[r2SCAN ΔSCF] BN in F-43m, Mg on B's site next to O on N's site, charge 0, atom: Mg with 1 O at 1.81 Å and 3 N at 1.82 Å, part of the defect (remark: such values missed their lab check, which had only other elements; the frozen core may make Mg's shifts 10 to 20% too large): Mg 2p BE shift referenced to the magnesium-on-boron defect with charge -1 = 1.43 eV, Mg 2p BE shift due to initial-state effects, relative to the Mg-on-B defect at q = -1 = 1.33 eV, Mg 2p XPS shift due to final-state effects (referenced to magnesium substituting for boron in the -1 charge state) = 0.10 eV